[Boltzmann equation in r2SCAN, with Ir's mass set to 95.8] IrSb2 (P21/c), temperature: 300, mass of: Ir, mass: 95.8: Tr(κph)/3 at room temperature from the phonon Boltzmann equation at the r2SCAN level, with one atomic species assigned a different mass = 21.04 W m⁻¹ K⁻¹, phonon thermal conductivity κph in the highest-κ direction at room temperature, from the Boltzmann equation with r2SCAN and a modified mass for one element = 23.35 W m⁻¹ K⁻¹, smallest principal component of the lattice thermal conductivity tensor at room temperature from the Boltzmann transport equation with r²SCAN and a modified mass for one element = 16.98 W m⁻¹ K⁻¹, r2SCAN-BTE phonon thermal conductivity anisotropy factor (highest/lowest direction) at room temperature after changing the atomic mass of one element = 1.38, mean phonon thermal conductivity of the isotopically pure crystal at room temperature from the Boltzmann transport equation in r2SCAN, with the mass of one element altered = 21.40 W m⁻¹ K⁻¹, mean phonon Γ/ω at room temperature (r2SCAN BTE, atomic mass of one species altered) = 0.25 %
[PBEsol] SbTi2Zr(111) surface (Cmcm): E_surf = 1.78 J/m2